When tetragonal Fr₂CaCl₄ (space group I4/mmm, No. 139) is calculated with r²SCAN+rVV10, the CBM effective mass is 0.40 m_0.
When tetragonal RhPt₆Zn (space group P4/mmm, No. 123) is calculated with r2SCAN, the absolute local spin moment on Rh including SOC is 0.79 Bohr magnetons, the absolute local spin moment on Pt including SOC is 0.17 Bohr magnetons and the total spin moment M_spin with spin–orbit coupling (SOC) is 1.76 μB per formula unit.
We ran r2SCAN on orthorhombic Mg₆Ag₅Ga (space group Cmmm, No. 65) and found that its interband ε_2 at 0.5 eV is 105, its interband ε_2 at 0.75 eV is 51, its interband ε_2 at 1 eV is 31, its interband ε_2 at 1.25 eV is 28, its interband ε_2 at 1.5 eV is 32 and its interband ε_2 at 2 eV is 17.
When tetragonal Ta₆CrRu (space group I4/mmm, No. 139) is calculated with r2SCAN, the average volume per atom is 17 Å^3/atom.
When monoclinic AuSe₂O₅ (space group C2/c, No. 15) is calculated with r²SCAN+rVV10, the electron effective mass m_n* (density of states) is 7.5 m_0, the effective density of states at the conduction band edge at room temperature is 5.1e+20 cm⁻³, the separation between the lowest conduction band and the next one of the same spin is 0.00 eV, the hole mass is 2.3 m_0, the valence-band density-of-states effective mass is 2.3 m_0 and the valence band effective density of states N_v at room temperature is 8.5e+19 cm⁻³.
We ran r²SCAN+rVV10 on triclinic AsHSe₂ (space group P-1, No. 2) and found that its number of electrons in occupied 4s states per As atom is 1.8, its occupied As 4s band center relative to the valence band maximum is -11.00 eV, its number of electrons in occupied 4p states per As atom is 2.8, its number of electrons in occupied 1s states per H atom is 0.6, its occupied H 1s band center relative to the valence band maximum is -5.48 eV and its number of electrons in occupied 4p states per Se atom is 4.3.
When hexagonal DyAl₃C₃ (space group P6₃/mmc, No. 194) is calculated with r2SCAN, the effective mass of conduction electrons within the a–b plane is 0.25 m_0 and the effective electron mass in the c direction is 0.59 m_0.
When tetragonal Ba₂PdZn₄Ga₃ (space group P-4m2, No. 115) is calculated with r2SCAN, the zz component of the Ba electric-field-gradient tensor in its principal axis system is -2.56 ×10²¹ V/m², the (V_xx − V_yy)/V_zz at the Ba site is 0.80, the unsigned quadrupole coupling constant (QCC) of Ba is 14.6 MHz, the max. NQR freq. (Ba) is 8.03 MHz, the zz component of the Pd electric-field-gradient tensor in its principal axis system is 7.70 ×10²¹ V/m² and the (V_xx − V_yy)/V_zz at the Pd site is 0.00.
When KNaOsCl6 (space group P312) is calculated with r²SCAN+rVV10, the number of electrons in occupied 3p states per K atom is 6.0, the occupied K 3p band center relative to the valence band maximum is -12.96 eV, the number of electrons in occupied 5d states per Os atom is 6.0, the occupied Os 5d band center relative to the valence band maximum is -3.56 eV, the number of electrons in occupied 3p states per Cl atom is 5.5 and the occupied Cl 3p band center relative to the valence band maximum is -3.22 eV.
When PuClF (space group P-6m2) is calculated with r2SCAN, the net magnetization is 0.0 μ_B/atom.
We ran r²SCAN+U on monoclinic Ca₃LaTi₄O₁₂ (space group Pm, No. 6) and found that its mean atoms-in-molecules (AIM) basin volume for Ca is 11.5 Å3, its mean atoms-in-molecules (AIM) basin volume for La is 16.9 Å3, its mean atoms-in-molecules (AIM) basin volume for Ti is 6.9 Å3 and its mean atoms-in-molecules (AIM) basin volume for O is 12.6 Å3.
When Tb4Si2O7S3 (space group I41/amd) is calculated with r²SCAN shifted to the HSE06 gap (remark: 4f levels left out), the optical absorption edge at 1 μm⁻¹ (direct transitions only) is 3.93 eV, the theoretical optical absorption onset relative to E_g is 0.33 eV, the optical absorption edge at 10 μm⁻¹ (direct transitions only) is 4.41 eV, the direct optical absorption coefficient α at λ = 589 nm is 0.00 per μm and the ideal solar cell efficiency for a 0.5 μm thick absorber with direct absorption only is 0.1 %.